Within r2SCAN, a Cl atom occupying an O lattice site in MnRhAsO (space group P4/nmm, #129) (1 out of 8) is found to have a density of states within about 0.4 eV of the Fermi level of 0.176 states/eV per atom, a net spin moment of the cell of 0.097 μB and a largest spin moment on one atom of 4.083 μB.
Within r2SCAN, a neutral Pt vacancy in TiPtNiZn (space group I-4m2) (32-atom cell) (remark: doubtful: the average over energy may be far from the value at the Fermi level itself, and can even change the other way) is found to have a density of states within about 0.4 eV of the Fermi level of 0.503 states/eV per atom.
Within WC, D019 WCo3 is found to have a density of states within about 0.4 eV of the Fermi level of 0.835 states/eV per atom, a spin polarisation near the Fermi level of -3.47 % and a largest spin moment on one atom of 0.280 μB.
Within HSE06, a Zn atom occupying an In lattice site in HfPdIn2 (space group P4/mmm, #123) (1 out of 16) is found to have a density of states within about 0.4 eV of the Fermi level of 0.336 states/eV per atom.